First-principles data

Compound	Symmetry	Case	Method	Remark	Result
CaF5In	C2/c, #15	conduction electrons	HSE06 + SOC	-	Seebeck coefficient S at T = 900 K and doping concentration 1e+18 cm⁻³ -578 uV/K; Seebeck coefficient S at T = 900 K and doping concentration 1e+19 cm⁻³ -381 uV/K; Seebeck coefficient S at T = 900 K and doping concentration 1e+20 cm⁻³ -193 uV/K; Seebeck coefficient S at T = 900 K and doping concentration 1e+21 cm⁻³ -60 uV/K
NiPRh	P4/nmm, #129	hole carriers	r2SCAN + SOC	The undoped crystal's own electrons and holes change the coefficient by 10 μV/K or more up to 10²¹ per cm³ at 300 K, up to 10²¹ at 600 K and up to 10²¹ at 900 K, and the second set's often at heavier doping and lower temperature too. Those values, of which some even have their sign reversed, hang on the overlap, and on giving electrons and holes the same relaxation time. r2SCAN can close a real gap	Seebeck coefficient S at T = 600 K and doping concentration 1e+18 cm⁻³ -11 uV/K; Seebeck coefficient S at T = 600 K and doping concentration 1e+19 cm⁻³ -11 uV/K; Seebeck coefficient S at T = 600 K and doping concentration 1e+20 cm⁻³ -11 uV/K; Seebeck coefficient S at T = 600 K and doping concentration 1e+21 cm⁻³ -10 uV/K
ordered BeSnAs1.5P0.5	C2, #5	at 600 K	r²SCAN	-	3rd-order/2nd-order force ratio in percent for thermal displacements with classical statistics 23; four-phonon percentage of the total scattering rate of heat-carrying phonons 12; percentage contribution of tunneling to thermal conductivity 1
Cs2Te5	Cmcm	-	r2SCAN + SOC	The undoped crystal's own electrons and holes change the coefficient by 10 μV/K or more up to 10¹⁸ per cm³ at 600 K and up to 10¹⁹ at 900 K, and the second set's often at heavier doping and lower temperature too. Those values, of which some even have their sign reversed, hang on the gap, and on giving electrons and holes the same relaxation time. r2SCAN usually makes a gap too narrow. HSE06 gives these bands a gap of 0.83 eV	intrinsic carrier density at 300 K 1e+15 cm^-3; intrinsic carrier density at 600 K 3.7e+17 cm^-3; intrinsic carrier density at 900 K 4.2e+18 cm^-3
K4SiO4	P21/c	electrons	r2SCAN + SOC	-	Seebeck coefficient S at T = 900 K and doping concentration 1e+18 cm⁻³ -547 uV/K; Seebeck coefficient S at T = 900 K and doping concentration 1e+19 cm⁻³ -350 uV/K; Seebeck coefficient S at T = 900 K and doping concentration 1e+20 cm⁻³ -166 uV/K
marcasite-type ruthenium diantimonide	-	-	HSE06 + SOC	-	thermopower S (undoped, c direction, 300 K) -158 uV/K; thermopower S (undoped, c direction, 600 K) -77 uV/K; thermopower S (undoped, c direction, 900 K) -44 uV/K
CsHoS2	R-3m, #166	conduction electrons	HSE06	-	Seebeck coefficient S at T = 600 K and doping concentration 1e+18 cm⁻³ -598 uV/K; Seebeck coefficient S at T = 600 K and doping concentration 1e+19 cm⁻³ -400 uV/K; Seebeck coefficient S at T = 600 K and doping concentration 1e+20 cm⁻³ -210 uV/K; Seebeck coefficient S at T = 600 K and doping concentration 1e+21 cm⁻³ -68 uV/K
sodium octafluorotantalate	C2/c, #15	conduction electrons	HSE06 + SOC	The electrons are so heavy that they may hop rather than move in bands, which the calculation assumes	peak τ-scaled power factor σS²/τ at 300 K 4.2 ×10¹⁰ W/(m K² s); peak τ-scaled power factor σS²/τ at 600 K 3.3 ×10¹⁰ W/(m K² s); peak τ-scaled power factor σS²/τ at 900 K 2.5 ×10¹⁰ W/(m K² s)